Calculated properties

crystal  symmetry  method  result
hexagonal NaRh<sub>6</sub>GeAs<sub>3</sub>  P-6m2  DFT (r2SCAN)  theoretical band gap 0.00 eV
Sr2Mn2O5  Pbam  r2SCAN+U  theoretical band gap 1.97 eV
monoclinic KSbSe<sub>2</sub>  C2/c  optB86b-vdW  energy of formation -0.71 eV per atom
LaIr2PtIn4  P4/mmm  DFT (r2SCAN)  net moment 0.00 μB per atom
CsPbVO4  Pnma  DFT (r2SCAN)  volume 18.5 Å³ per atom
tetragonal Ba<sub>2</sub>Mn<sub>3</sub>CoAs<sub>4</sub>  P4<sub>2</sub>/mcm  DFT (r2SCAN)  energy of formation -0.85 eV per atom
tetragonal NeVOF<sub>2</sub>  P4mm  r2SCAN+rVV10  energy of formation -2.40 eV per atom
orthorhombic Mn<sub>4</sub>FeGeSb<sub>2</sub>  C222<sub>1</sub>  DFT (r2SCAN)  density 7.18 g/cm³; cohesive energy 3.32 eV/atom; states at Fermi level 0.36 per eV per atom
rhombohedral Y<sub>12</sub>Co<sub>3</sub>Ni<sub>4</sub>  R3  DFT (r2SCAN)  largest atomic moment 0.96 μB; magnetisation 0.00 T; size of the spin polarisation at Fermi level 0.0 %; lead of parallel spins over the best other order -15 meV per magnetic atom
Be2PN3  Cmc21  hybrid DFT (HSE06)  theoretical least direct gap 6.48 eV
monoclinic LiBO<sub>2</sub>  -  DFT (r2SCAN)  bulk modulus 62 GPa
hexagonal RbZnSb  P-6m2  DFT (PBE)  volume 34.9 Å³ per atom
orthorhombic VNiPt  Imm2  DFT (r2SCAN)  density 13.15 g/cm³; cohesive energy 5.45 eV/atom; states at Fermi level 0.77 per eV per atom
orthorhombic K<sub>2</sub>PdP<sub>2</sub>  Cmcm  r2SCAN+rVV10  largest atomic moment 0.10 μB; magnetisation 0.06 T; size of the spin polarisation at Fermi level 24 %
tetragonal BaCrPF  P4/nmm  DFT (r2SCAN)  density 4.83 g/cm³; energy above competing phases 1 meV/atom; cohesive energy 4.54 eV/atom; states at Fermi level 0.29 per eV per atom
tetragonal NiPd  P4/mmm  DFT (r2SCAN)  density 10.69 g/cm³; energy above competing phases 43 meV/atom; cohesive energy 4.35 eV/atom; states at Fermi level 1.22 per eV per atom